First-principles data

r2SCAN run on Au₃Sr₃Zn₂ (Cmcm) finished: principal component of the electric field gradient at the zinc site = 3.17 ×10²¹ V/m², Zn NQCC (absolute value) = 9.36 MHz, frequency of the uppermost Zn NQR line = 2.81 MHz
r2SCAN run on PuRhPdAu (Pmmm) finished: principal component of the electric field gradient at the gold site = -15.4 ×10²¹ V/m², EFG asymmetry parameter η at the Au site = 0.00, Au NQCC (absolute value) = 204 MHz, frequency of the uppermost Au NQR line = 102 MHz
r2SCAN run on La₂MgY (I4/mmm) finished: principal component of the electric field gradient at the yttrium site = 1.01 ×10²¹ V/m², EFG asymmetry parameter η at the Y site = 0.24, principal component of the electric field gradient at the magnesium site = -0.03 ×10²¹ V/m²
r2SCAN run on Au₂La₆NNi (P2₁/c) finished: principal component of the electric field gradient at the gold site = 15.5 ×10²¹ V/m², EFG asymmetry parameter η at the Au site = 0.78
r2SCAN run on Ge₄IrLa₂Zn₃ (P-4m2) finished: principal component of the electric field gradient at the iridium site = -4.62 ×10²¹ V/m², EFG asymmetry parameter η at the Ir site = 0.00
r2SCAN run on IrV (Cmmm) finished: principal component of the electric field gradient at the iridium site = 7.16 ×10²¹ V/m², EFG asymmetry parameter η at the Ir site = 0.77, Ir NQCC (absolute value) = 141 MHz, frequency of the uppermost Ir NQR line = 77.3 MHz
r2SCAN run on Na2HgPdF6 (P1) finished: principal component of the electric field gradient at the mercury site = -34.4 ×10²¹ V/m², EFG asymmetry parameter η at the Hg site = 0.08, Hg NQCC (absolute value) = 322 MHz, frequency of the uppermost Hg NQR line = 161 MHz
r2SCAN run on N₂Pu₂Se (P-3m1) finished: principal component of the electric field gradient at the nitrogen site = -0.70 ×10²¹ V/m², EFG asymmetry parameter η at the N site = 0.28, N NQCC (absolute value) = 0.347 MHz, frequency of the uppermost N NQR line = 0.285 MHz, principal component of the electric field gradient at the selenium site = 5.61 ×10²¹ V/m², EFG asymmetry parameter η at the Se site = 0.06